Calculated properties

Calculations on TS-2 of aqueous HF₂⁻ attack, with NH₄⁺, cleaving the Si–Ge bond in SiH(OH)₂-GeH₃, a SiGe cluster model (3 further explicit waters, etchant at 1 mol/L, its parts already together, associative path; at this point: Si-Ge breaks) with ωB97M-V/SMD//B3LYP-D4 yield a Si-Ge WBO (bond to leaving group) of 0.32, a central Si atomic charge (IAO) of 1.61 e and an intrinsic atomic orbital (IAO) charge of the departing germanium of -0.31 e.